* RuCo5 (#65): DFT-r2SCAN longitudinal speed of sound in a polycrystal 5.915 km/s, transverse speed of sound in a polycrystal 3.038 km/s, elastic Debye temperature 448.3 K
* MnGa2SbO8 (#65), at 5 GPa: DFT-HSE06 volume 10.0 Å³/atom
* T1-phase NaNbO3 (#63): DFT-PBEsol density 4.624 g/cm³, mean distance to the nearest neighbour 2.074 Å, lattice constant a 7.721 Å, lattice constant b 7.806 Å, lattice constant c 7.812 Å, mean distance from the Nb site to its 6 nearest neighbours 1.978 Å [experiment: NaNbO3 (orthorhombic, Pbcm): density 4.55 g/cm³]
* C14H14N4O4 (#2), at 1 GPa: GW (G0W0 from PBE) computed smallest direct gap 4.120 eV
* Al2SSe2 (I41md): DFT-PBEsol lowest optical phonon at the zone centre (negative if imaginary) 62.91 cm⁻¹, mean electronic relative permittivity 4.865, long-wavelength refractive index (mean over directions) 2.206, birefringence (extraordinary less ordinary index) -0.044
* MgPd4Pt4 (#139): EAM (force field) shear modulus (Hill average) 53.31 GPa, Young's modulus (Hill average) 148.2 GPa, elastic constant C11 304.7 GPa, elastic constant C12 165.1 GPa, elastic constant C13 204.6 GPa, elastic constant C33 268.8 GPa
* In5BP3Sb3 (P3m1): SevenNet-0 (machine-learned potential) shear modulus (Hill average) 14.21 GPa, Young's modulus (Hill average) 38.68 GPa, elastic constant C11 70.78 GPa, elastic constant C12 34.64 GPa, elastic constant C13 33.93 GPa, elastic constant C33 72.74 GPa
* Hf2RhPd3 (P4mm): DFT-r2SCAN density 12.97 g/cm³, mean distance to the nearest neighbour 2.751 Å, lattice constant a 3.352 Å, lattice constant c 8.878 Å, mean distance from the Pd site to its 10 nearest neighbours 2.838 Å
* Sc4Ag2ZnAl (#166): DFT (LDA) (remark: doubtful: it includes the strain energy of another functional's geometry) formation energy -0.34 eV/atom
* Ge13C (#119): DFT-r2SCAN formation energy 0.20 eV/atom
* MoNi7 (#187), -1% biaxial strain in the (0001) plane: DFT-HSE06 volume 10.8 Å³/atom
* Ni7Mg (Fm-3m), +0.5% biaxial strain in the (001) plane: PET-OMat-S (machine-learned potential) volume 11.3 Å³/atom